Computed values

formula & symmetry & system & method & remark & result \\
\hline
tetragonal GaBSb2 & P-4m2 & - & M05-2X & - & calculated smallest valence-to-conduction band gap at the same k-point 2.664 eV \\
ZrTaNi2Au2Al2 & P3m1 & - & PET-OMat-S (machine-learned potential) & - & G_H 63.02 GPa; isotropic Young's modulus in the Voigt–Reuss–Hill (VRH) scheme 165.8 GPa; C11 235.3 GPa; C12 116.0 GPa; C13 100.0 GPa; C33 243.4 GPa \\
Cu2AgSb & P4/mmm & - & PET-OMat-S (machine-learned potential) & without LO-TO splitting & maximum zone-center phonon frequency (no LO-TO splitting) 157 cm-1 \\
rhombohedral Pd2Se3 & R-3m & - & PBEsol+DMFT & - & maximum PM-phase persistent d-shell moment 0.029 Bohr magnetons; maximum equal-time d-shell moment 0.957 Bohr magnetons; quasiparticle mass enhancement 1.032 \\
cubic FeNi3S4 & P-43m & ε_biax = +3% in the (001) plane & MGGAC & doubtful & magnetic moment 0.00 μ_B/atom \\
cubic Ca6AlSnO2 & Fm-3m & ε_biax = -1.5% in the (001) plane & r2SCAN & - & cell volume per atom 22.1 Å3/atom \\
rhombohedral NiCo3Ge3Si & R3 & - & optB86b-vdW & - & density of states within about 0.2 eV of the Fermi energy 0.431 states/eV per atom \\
LaRh3B & Pm-3m & - & r2SCAN+rVV10 & - & Hill-averaged Poisson ratio 0.333; longitudinal acoustic velocity (polycrystalline average) 5.280 km/s; v_t (polycrystal) 2.644 km/s; elastic Debye temperature θ_D 355.2 K \\